[PET-OMat-S (machine-learned potential)] InGa3Sc2N6 (R3): E_f = -0.7 eV/atom
[TM] VMo2Se2Te4 (P3m1, trigonal): max. atomic spin moment ms = 1.092 Bohr magnetons